Computed values

DyAgSb₂ (P4/nmm, #129) | HISS | DOS within ~0.2 eV of E_F: 0.239 states/eV per atom | spin polarization near the Fermi level: 4.62 % | highest spin moment of any atom: 5.042 μ_B
K2AgVSe4 (Fddd) | LDA | calculated max. energy gap near E_F: 0.926 eV | calculated energy separation between the highest filled and lowest empty states: 0.926 eV
Pd₃Cu(10-10) surface (P6₃/mmc, #194), film 9.3 angstroms in thickness | rMS-RPBEl (remark: doubtful: it includes the strain energy of another functional's geometry) | surface energy: 1.43 J/m2
Li₂PdBr₆ (P-31m, #162), ultrathin sheet, layer count 2 | r2SCAN+D3(BJ) | calculated bandgap energy: 1.46 eV
LaRhGe (I41md), (110) surface, 7.6 Å film | r2SCAN | surface energy: 1.17 J/m2
YBiO₂I₂, Br_I center (next to 1 Bi, 4 I, 4 O and 4 Y) in a sheet, 1/8 substitution | r2SCAN | energy of substitution: -0.59 eV
CaRu₄Ge₆ (I-42m, #121) | PBEsol | heat of formation: -0.35 eV atom⁻¹
Mo2S2SeTe (C2/m), sheet, 3 layers | rVV10 | cleaving energy: 0.47 J/m2
SrAuBi (P-6m2, #187) | PET-OMat-S (machine-learned potential) | heat of formation: -0.68 eV atom⁻¹
gamma-Nb₄N₃, Y_Nb center (5-fold site), 1/20 substitution | PBEsol | energy of substitution: -0.44 eV
Ga₂B₃P₅ (Imm2, #44), neutral V_P center (next to 3 B), 30-atom supercell, elemental reference states | r2SCAN | defect formation enthalpy ΔH_f: 3.26 eV
CaCu₂As₂ (Cmme, #67), Ag_Cu center (5-fold site), 1/12 substitution | MACE-MPA-0 (machine-learned potential) | energy of substitution: 0.53 eV